DFT results

crystal	space group	case	theory	remark	gallium-69 contact hyperfine constant [MHz]	Ga-69 dipolar hyperfine constant A_dip (A∥ = A_iso + 2A_dip) [MHz]
hexagonal gallium nitride	-	F_{N}–Cd_{Ga} complex, charge 0, spin 1/2, about C1 symmetry, nucleus: Ga with 3 N at 1.94 to 1.96 Å, with the most spin	PBEsol on HSE06 geometries	this charge is never the stable one; the isotropic part lacks core polarization	1353	61.7
β-gallium(III) oxide	C2/m, no. 12	Re_{Ga} center, charge +2, spin 1, on the Ga site with 6 O at a mean 2.00 Å, about C1 symmetry, nucleus: Ga with 4 O at 1.82 to 1.87 Å, 3.4 Å from the atom with the most spin	PBEsol on HSE06 geometries	the isotropic part lacks core polarization	37.4	2.12
zinc-blende GaAs	F-43m	O on As's site next to Te on As's site, charge +1, spin 1/2, about C1 symmetry, nucleus: Ga with 1 O at 1.97 Å, 2 As at 2.44 to 2.48 Å and 1 Te at 2.74 Å, 3.84 Å from the atom with the most spin	r2SCAN on HSE06 geometries	this charge is never the stable one; the isotropic part lacks core polarization; in a test radical the isotropic part was over 25% off the all-electron value	145	3.37